Simulation summary

AgF6Hf in P4/mmm, No. 123, P4/mmm order with 33% unlike pairs; PBEsol; D(E) averaged from about 0.4 eV below to about 0.4 eV above EF: 0.126 states/eV per atom; energy relative to the Fm-3m ordering: 64.61 meV atom⁻¹
GaPt4SnY4 in P4/mbm, No. 127; OFR2 (remark: doubtful: it includes the strain energy of another functional's geometry); formation energy from the elements: -1.1 eV per atom